DFT results

Co23B6 in Fm-3m, No. 225, Li(Co) center (next to 3 B), 1/23 substitution
functional: GGA-PBEsol
substitutional energy: 0.7 eV